First-principles data

## wurtzite-stannite copper cadmium germanium sulfide [Pmn2$_{1}$]
HSEsol results
magnetic moment: 0.00 μB per atom

## KLiZnS$_{2}$ [I$\bar{4}$m2]
r2SCAN+rVV10 results
magnetic moment: 0.00 μB per atom

## Mg$_{2}$Ge$_{3}$O$_{8}$ [C2/m]
r2SCAN+rVV10 results
magnetic moment: 0.00 μB per atom

## MnFe$_{6}$Ge [Cmmm]
DFT-r2SCAN results
magnetic moment: 1.27 μB per atom

## AgP$_{2}$ (silver diphosphide) [P2$_{1}$/c]
DFT-r2SCAN results
magnetic moment: 0.00 μB per atom

## Co$_{3}$Ir$_{5}$ [C2/c]
DFT-r2SCAN results
magnetic moment: 0.94 μB per atom

## CdIn$_{2}$Se$_{2}$S$_{2}$ [F$\bar{4}$3m]
r2SCAN+rVV10 results
magnetic moment: 0.00 μB per atom

## ordered Cu$_{2}$Sn$_{0.5}$Ge$_{0.5}$ [P$\bar{6}$m2]
DFT-r2SCAN results
magnetic moment: 0.00 μB per atom

## Sc$_{2}$(CN$_{2}$)$_{3}$ (scandium carbodiimide) [R$\bar{3}$c]
DFT-HSE06 results
magnetic moment: 0.00 μB per atom

## Zn$_{2}$SnO$_{4}$ (zinc orthostannate) [R$\bar{3}$]
DFT-r2SCAN results
magnetic moment: 0.00 μB per atom

## HfVIr [Cmcm]
DFT-r2SCAN results
magnetic moment: 0.00 μB per atom

## Ho3Au3Sb4 [I-43d]
DFT-r2SCAN results
remark: 4f moments left out
magnetic moment: 0.00 μB per atom